Computed values

diamond cubic Si (Fd-3m), Ge on Si's site next to N on Si's site, charge +1, C3v symmetry, local vibrational mode: the only one, 2-fold degenerate by RPBE at r²SCAN's lattice (remark: may depend on the cell's size and k-points) -> harmonic wavenumber 520 cm^-1
wurtzite GaN (#186), H at an interstitial site adjacent to F substituting for N, charge +1, C1 symmetry, local vibrational mode: the highest of 4 by RPBE at r²SCAN's lattice -> harmonic vibrational frequency (72-site supercell, single k-point) 1914 cm^-1
monoclinic HfO2 (#14), H at an interstitial site adjacent to S substituting for O, charge +1, at a 3-fold site of O, C1 symmetry, local vibrational mode: the highest of 2, mainly a stretch of O-H by HSE06 at r²SCAN's lattice -> harmonic wavenumber 3615 cm^-1
α-quartz SiO2, H at an interstitial site adjacent to N substituting for O, charge +1, C1 symmetry, local vibrational mode: the only one, mainly a stretch of N-H by PBEsol at r²SCAN's lattice -> harmonic wavenumber 3212 cm^-1